First-principles data

crystal; symmetry; case; method; remark; formation energy from the elements [eV/atom]
AgPbTeF; P4/nmm; -; WC; doubtful: it includes the strain energy of another functional's geometry; -0.94
Ru3Pt2PdNi6; Pmm2; -; SevenNet-l3i5 (machine-learned potential); -; 0.09
ZrSeTe; C2/m; -; rev-vdW-DF2; -; -1.13
MgZn7O8; P3m1; -; LDA; doubtful: it includes the strain energy of another functional's geometry; -1.92
MoCo5; Cmmm; -; r²SCAN; doubtful: it includes the strain energy of another functional's geometry; 0.16
Ga4SbAs3; P63mc; -; PET-OMat-S+D3(BJ) (machine-learned potential); -; -0.22
Co6NiSn2Si2; P3m1; -; PBEsol; -; -0.24
W2MoRh; R-3m; -; PBEsol; -; 0.22
V2MoSe6; P1; ordered, space group P1; LDA; doubtful: it includes the strain energy of another functional's geometry; -0.66
CdBiAsO5; P-1; -; SCAN+rVV10; doubtful: it includes the strain energy of another functional's geometry; -1.44
Sr2GePtO6; Fm-3m; -; r²SCAN; -; -2.03
CdZn3O4; R-3m; -; r²SCAN; -; -1.45
PbTa2O6; Pmma; -; r²SCAN; -; -2.75
Sc2MnCuSi4; Amm2; -; r²SCAN; doubtful: it includes the strain energy of another functional's geometry; -0.45
MgHf4N5; I4/m; -; PBEsol; -; -1.87
MnRh5; Cmmm; -; PBEsol; -; -0.07